compound & symmetry & case & functional & remark & result \\
\hline
K2MgTe2 & Ibam & - & Meep, on r2SCAN+rVV10 with the gap of HSE06 & - & extinction ratio of the wire grid at 248 nm 41.2 dB; wire-grid polarizer transmittance at 248 nm 36 % \\
orthorhombic Mg3CdTe4 & Pmn2_1 & - & Meep, on r2SCAN with the gap of HSE06 & - & extinction ratio of the wire grid at 248 nm 44.9 dB; wire-grid polarizer transmittance at 248 nm 37 % \\
CrFeB8 & P21212 & - & Meep, on r2SCAN & - & extinction ratio of the wire grid at 248 nm 38.1 dB; wire-grid polarizer transmittance at 248 nm 43 % \\
monoclinic TiV2O7 & C2/c & - & Meep, on r2SCAN+U with the gap of HSE06 & - & extinction ratio of the wire grid at 248 nm 43.2 dB; wire-grid polarizer transmittance at 248 nm 41 % \\
B-V2O5 & C2/c & gap: HSE06, wavelength: 248, period: 100, width: 30, height: 150 & an index that was given by hand & with an index that was given by hand & extinction ratio of the wire grid at 248 nm 65.6 dB; wire-grid polarizer transmittance at 248 nm 41 %; refractive index n of the film at 248 nm 2.77; film k at 248 nm 1.61 \\
Pb2Rh2O7 pyrochlore & - & gap: HSE06, wavelength: 248, period: 100, width: 30, height: 150 & Meep, on r2SCAN with the gap of HSE06 & - & extinction ratio of the wire grid at 248 nm 19.4 dB; wire-grid polarizer transmittance at 248 nm 46 % \\
orthorhombic AgInTeSe & Pna2_1 & - & Meep, on r2SCAN+rVV10 with the gap of HSE06 & - & extinction ratio of the wire grid at 248 nm 47.1 dB; wire-grid polarizer transmittance at 248 nm 42 % \\
tetragonal W5Al3 & P4/mmm & - & Meep, on r2SCAN & - & extinction ratio of the wire grid at 248 nm 33.6 dB; wire-grid polarizer transmittance at 248 nm 48 % \\
cubic Co17Al15 & Fm-3m & gap: HSE06, wavelength: 248, period: 100, width: 30, height: 180 & Meep, on r2SCAN & - & extinction ratio of the wire grid at 248 nm 55.0 dB; wire-grid polarizer transmittance at 248 nm 33 % \\
monoclinic Pt5P5HS5Cl2 & Cc & gap: HSE06, wavelength: 248, period: 100, width: 30, height: 180 & Meep, on r2SCAN with the gap of HSE06 & - & extinction ratio of the wire grid at 248 nm 59.1 dB; wire-grid polarizer transmittance at 248 nm 34 % \\
Li2SnMoO6 & R3 & - & Meep, on r2SCAN+U with the gap of HSE06 & - & extinction ratio of the wire grid at 248 nm 34.1 dB; wire-grid polarizer transmittance at 248 nm 44 % \\
tetragonal beta-Bi2O3 & - & - & Meep, on r2SCAN with the gap of HSE06 & - & extinction ratio of the wire grid at 248 nm 33.8 dB; wire-grid polarizer transmittance at 248 nm 39 % \\